Sc3InAl2N6 [C2/m], V_Sc^{0} center (site 2 of 2), 36-atom supercell; BEEF-vdW (remark: doubtful: the moment doesn't fit the electron count, so bands are partly filled on this k-mesh); net spin magnetic moment per cell: 2.44 μ_B; maximum atom-resolved spin moment: 0.295 μ_B
Hf3Ta2GaC2 [Cm]; PBEsol; average DOS within approximately ±0.4 eV of the Fermi level: 0.561 states/eV per atom
In5Ga3Te4Se4 [P3m1], P_Se center (site 2 of 4), on 1 of 12 sublattice sites; PET-OMat-S (machine-learned potential) (remark: doubtful: it includes the strain energy of another functional's geometry); ΔE_sub: 1.28 eV
Pb6Sn2Se3Te5 [Amm2], Se_Pb^{0} center (next to 5 Se and 1 Te), 32-atom supercell; PBEsol; calculated E_LUMO − E_HOMO: 0.000 eV
MnSn2SbO8 [Cmmm], Bi_Sn center, on 1 of 4 sublattice sites; LDA; average DOS within approximately ±0.4 eV of the Fermi level: 0.161 states/eV per atom; degree of spin polarisation around E_F: 31.40 %; net spin magnetic moment per cell: 6.972 μ_B; maximum atom-resolved spin moment: 3.442 μ_B
YZrHCl [R3m]; optB88-vdW; average DOS within approximately ±0.2 eV of the Fermi level: 1.080 states/eV per atom; average Fermi velocity: 1.588 10⁵ m/s
Ba3FeSn2O9 [P-3m1], neutral O interstitial, 30-atom cell; HSE03 (remark: doubtful: the cells may differ in a second way, such as a distortion that only some of them made, so their differences needn't come from the stated change); maximum atom-resolved spin moment: 3.497 μ_B
LaScC [Pmmn], N_i^{0} center, 36-atom supercell, referenced to the pure elements; N12 (remark: doubtful: it includes the strain energy of another functional's geometry); ΔE_f: -2.01 eV
ordered Hf1.75Ti0.25Ir [Cm], widely separated impurity pair; r2SCAN; average DOS within approximately ±0.4 eV of the Fermi level: 0.563 states/eV per atom
GaAs, Sb_Ga center, 6.25% Sb-doped; PBE0 (remark: doubtful); calculated largest spacing between adjacent energy levels near the Fermi level: 0.701 eV [experimental value: undoped GaAs (sphalerite, F-43m): band gap = 1.43 eV (at Γ)]
Ga3SeS2, Cd_Ga center (site 4 of 6) in a sheet, on 1 of 18 sublattice sites; PBEsol; ΔE_sub: 1.39 eV
ordered Cd0.125Zn0.875S [Pm], P_S center (site 6 of 8), on 1 of 16 sublattice sites; r2SCAN+D4; ΔE_sub: 2.58 eV
Zr2Ge, slab cut parallel to the (100) plane, approximately 8 Å thick, with Sb on the outermost Ge sites; PBEsol; average DOS within approximately ±0.2 eV of the Fermi level: 1.126 states/eV per atom
ZrNbCN [P3m1]; PBEsol; elastic modulus C33: 552.9 GPa; elastic modulus C44: 132.9 GPa; Poisson's ratio (Hill): 0.262
PuCl3 [P63/m]; r2SCAN; maximum atom-resolved spin moment: 5.005 μ_B
Sr2PdAg, slab cut parallel to the (110) plane, approximately 13 Å thick, with Li on the outermost Ag sites; GAM; workfunction: 2.65 eV
Cd2Zn4SeTe5 [P3m1], V_Cd^{0} center (site 2 of 2), 36-atom supercell, referenced to the pure elements; LDA (remark: doubtful: it includes the strain energy of another functional's geometry); ΔE_f: 2.04 eV
Y2Ru4BCP2 [C2/m]; PET-OMAD-S (machine-learned potential); G_VRH: 75.53 GPa; Young's modulus (Voigt–Reuss–Hill average): 200.4 GPa; largest normal-mode wavenumber at the simulation cell's Brillouin-zone center: 870.1 cm-1; ΔE_mix vs. Cmcm YRu2CP and Cmcm YRu2BP: -0.604 meV atom⁻¹; Poisson's ratio (Hill): 0.326; longitudinal wave speed c_L in a polycrystal: 6.181 km s⁻¹
Hf3SnSe8 [P2/m], O_i^{0} center, 24-atom supercell, referenced to the pure elements; rVV10; ΔE_f: -2.03 eV
Sc4BiSe3 [Pmmm], V_Se^{0} center (site 1 of 2), 32-atom supercell; optPBE-vdW; average DOS within approximately ±0.4 eV of the Fermi level: 0.652 states/eV per atom
body-centered cubic Na, Ti_Na center, on 1 of 32 sublattice sites; LDA; average DOS within approximately ±0.4 eV of the Fermi level: 0.586 states/eV per atom; degree of spin polarisation around E_F: 18.75 %; maximum atom-resolved spin moment: 1.906 μ_B
Pt4Ag2SeS5 [Cm]; r2SCAN; enthalpy of formation: -0.43 eV/atom
Ba2Ag2Se3 [P-1], V_Ag^{0} center (site 2 of 2), 28-atom supercell; r2SCAN-L; calculated largest spacing between adjacent energy levels near the Fermi level: 1.623 eV; calculated E_LUMO − E_HOMO: 0.000 eV
In4Se3S2 [C2/m], Sb_Se center (5-fold site), 11.1% Sb-doped; r2SCAN; cell length a: 13.48 angstrom; b: 3.967 angstrom; unit-cell edge length c: 9.969 angstrom; average nearest-neighbor distance at the 5-coordinate dopant site: 2.910 angstrom; change in cell volume per atom: 1.403 %